First-principles data

Formula  Space group  Case  Method  Remark  Result  observed
MgCdHg2Te4  P4mm  -  PBEsol+D3(BJ)  doubtful: it includes the strain energy of another functional's geometry  formation energy from the elements -0.26 eV per atom  -
WAlO4  Immm  5 GPa  r²SCAN  -  crystal density 7.633 g/cm^3; volumetric change -2.124 %  WAlO4 (C2/m) at ambient pressure: density = 7.69 g/cm³ (single crystal)